Calculations on ZnCdAl (space group P4mm) (-2% uniaxial strain along [110]) with PBE+D3(BJ) yield a density of electronic states g(E) within roughly 0.2 eV on either side of the Fermi level of 0.278 states/eV per atom, an avg. Fermi velocity v$_F$ of 10.34 10⁵ m/s, an elastic strain energy of 2.323 meV/atom and a longitudinal stress in uniaxial tension (+) or compression (−) of -1.977 GPa. Calculations on Na$_4$PNF$_2$ (space group P3m1) (under an applied pressure of 9 GPa) with PBE+D3(BJ) yield a density of electronic states g(E) within roughly 0.2 eV on either side of the Fermi level of 0.148 states/eV per atom. With DFT-PBE, we obtain for Ta$_4$Si$_3$ (space group R3m) a density of electronic states g(E) within roughly 0.2 eV on either side of the Fermi level of 0.595 states/eV per atom. With DFT-PBEsol, we obtain for Ni$_3$PdSi$_4$ (space group Pm) (+3.6% [001] uniaxial strain, lateral dimensions fixed) a density of electronic states g(E) within roughly 0.2 eV on either side of the Fermi level of 0.328 states/eV per atom, an elastic strain energy of 11.40 meV/atom and a longitudinal stress in uniaxial tension (+) or compression (−) of 8.322 GPa. With DFT (LDA), we obtain for NbZrPb$_2$O$_6$ (space group P4/mmm) (under an applied pressure of 5 GPa) a density of electronic states g(E) within roughly 0.2 eV on either side of the Fermi level of 0.346 states/eV per atom. With DFT (LDA), we obtain for Sb2AsPF (space group C2/m) a density of electronic states g(E) within roughly 0.2 eV on either side of the Fermi level of 0.190 states/eV per atom. Calculations on Li2Ni3Ga (space group R-3m) (+1% biaxial strain in the (10-10) plane) with DFT-PBEsol yield a density of electronic states g(E) within roughly 0.2 eV on either side of the Fermi level of 0.602 states/eV per atom, an elastic strain energy of 1.540 meV/atom and a mean biaxial stress (tension positive) of 2.013 GPa. Calculations on MoHfN$_2$ (space group P-6m2) with DFT-PBEsol yield a density of electronic states g(E) within roughly 0.2 eV on either side of the Fermi level of 0.615 states/eV per atom and an avg. Fermi velocity v$_F$ of 2.834 10⁵ m/s. Calculations on Al$_4$Co (space group C2/m) (under an applied pressure of 10 GPa) with WC yield a density of electronic states g(E) within roughly 0.2 eV on either side of the Fermi level of 0.394 states/eV per atom. Calculations on NbHfCN (space group P4/mmm) with rev-vdW-DF2 yield a density of electronic states g(E) within roughly 0.2 eV on either side of the Fermi level of 0.353 states/eV per atom and an avg. Fermi velocity v$_F$ of 8.080 10⁵ m/s. Calculations on hcp Cu (space group P6$_3$/mmc) (+1.6% biaxial strain parallel to (0001)) with r²SCAN+rVV10 yield a density of electronic states g(E) within roughly 0.2 eV on either side of the Fermi level of 0.304 states/eV per atom, an avg. Fermi velocity v$_F$ of 10.48 10⁵ m/s, an elastic strain energy of 5.075 meV/atom and a mean biaxial stress (tension positive) of 4.862 GPa. With DFT-PBEsol, we obtain for In (space group Pm-3m) a density of electronic states g(E) within roughly 0.2 eV on either side of the Fermi level of 0.531 states/eV per atom, an avg. Fermi velocity v$_F$ of 13.70 10⁵ m/s, an elastic constant C$_{11}$ of 90.08 GPa, an elastic constant C$_{12}$ of 16.73 GPa and an elastic constant C$_{44}$ of -5.53 GPa. Calculations on Al$_2$YSi$_2$ (space group P-3m1) (under uniaxial strain of +1.2% in the [1-100] direction) with LAK yield a density of electronic states g(E) within roughly 0.2 eV on either side of the Fermi level of 0.299 states/eV per atom. Calculations on AuCu3-type YSn3 (space group Pm-3m) with DFT-r2SCAN (remark: doubtful) yield a density of electronic states g(E) within roughly 0.2 eV on either side of the Fermi level of 0.467 states/eV per atom and an avg. Fermi velocity v$_F$ of 7.606 10⁵ m/s. Calculations on B2 ZnAu (ε$_{biax}$ = +2% in the (001) plane, all other strains zero) with AM05 yield a density of electronic states g(E) within roughly 0.2 eV on either side of the Fermi level of 0.237 states/eV per atom, an avg. Fermi velocity v$_F$ of 14.80 10⁵ m/s, an elastic strain energy of 10.61 meV/atom and a mean biaxial stress (tension positive) of 5.136 GPa. Calculations on C15 Mg$_2$Ce with DFT-PBEsol yield a density of electronic states g(E) within roughly 0.2 eV on either side of the Fermi level of 2.843 states/eV per atom, a spin polarization near E$_F$ of 65.73 % and a highest spin moment of any atom of 0.865 μB.